Computed values

- ScHfIrPd in F-43m, (110) surface, 6.9 Å film: vdW-DF-C09 vacuum work function 3.65 eV
- InAg<sub>6</sub>Ba<sub>2</sub>(10-11) surface in P-3m1, 8.2 Å thick layer: DFT-r2SCAN vacuum work function 3.25 eV
- PtLi<sub>8</sub>O<sub>6</sub> in R-3, manganese replacing lithium (12-fold site), doped with 6.25% manganese: DD-r2SCANH calculated largest spacing between adjacent energy levels near the Fermi level 4.367 eV, calculated occupied-unoccupied gap 4.367 eV, total magnetic moment per cell 4 μ_B, largest local spin magnetic moment μ<sub>spin</sub> 3.447 μ_B
- Ta<sub>4</sub>Hf<sub>3</sub>C<sub>7</sub> in Cm, nitrogen replacing carbon (site 6 of 7), 1/21 substitution: DFT-PBEsol electronic density of states near the Fermi level (within about 0.4 eV) 0.268 states/eV per atom
- Zn<sub>3</sub>Zr<sub>2</sub>Sc(101) surface in P4/mmm, 12.4 Å thick layer: r2SCAN+D3(BJ)+SOC (remark: doubtful: it includes the strain energy of another functional's geometry) specific surface energy 2.15 J/m2
- SnRhIrLaP(100) surface in P4/nmm, 4.1 Å thick layer: vdW-DF2 electronic density of states near the Fermi level (within about 0.2 eV) 0.607 states/eV per atom
- Ag<sub>2</sub>Pt(100) surface in P2/m, 13.8 Å thick layer: DFT-PBEsol electronic density of states near the Fermi level (within about 0.2 eV) 0.422 states/eV per atom
- AcCsSSe in R3m: MACE-MPA-0 (machine-learned potential) (remark: without LO-TO splitting) ω<sub>max</sub>(Γ) 192 cm-1
- ZrS<sub>2</sub>IBr in P-1, free-standing 2D crystal, 2L: r2SCAN+D3(BJ) energy of cleavage 0.23 J/m2
- Zn<sub>2</sub>AgHf<sub>2</sub> in P4/mbm, neutral vacancy on the silver sublattice, 30-atom cell, μ<sub>i</sub> = μ<sub>i</sub>(pure element): DFT-HSE06 (remark: doubtful: it includes the strain energy of another functional's geometry) E<sub>form</sub> 2.21 eV
- VTi<sub>2</sub>O<sub>6</sub> in P4<sub>2</sub>/mnm, neutral titanium antisite on the vanadium site, 36-atom supercell: HSE03 calculated occupied-unoccupied gap 1.943 eV, total magnetic moment per cell 3 μ_B, largest local spin magnetic moment μ<sub>spin</sub> 0.842 μ_B
- Zr<sub>4</sub>C<sub>2</sub>TeSe in P-6m2: DFT-PBEsol incompressibility 157 GPa
- LaGa2Si2 in P-3m1, (10-11) surface, 13.0 Å film: r2SCAN+SOC vacuum work function 3.72 eV
- In5GaTeSe5, neutral Te-on-Se antisite (site 2 of 5) in a sheet, 36-atom cell: DFT-PBEsol electron affinity (EA) 4.20 eV
- Sn<sub>4</sub>Au, slab model of the (010) surface, ~12 Å thick, outermost Sn replaced by In: DFT-PBEsol mean NN distance 2.850 Å, vertical height h between the lowest and highest atoms 8.830 Å, nearest-neighbour distance from a substitution site to the rest of the slab 2.891 Å
- PdTa in P4/nmm, manganese replacing tantalum, 1/16 substitution: DFT-r2SCAN lattice parameter along the a axis 3.273 Å, cell length c 6.093 Å, mean dopant–neighbour distance over the 14 closest atoms 2.959 Å, relative variation of the volume per atom -0.457 %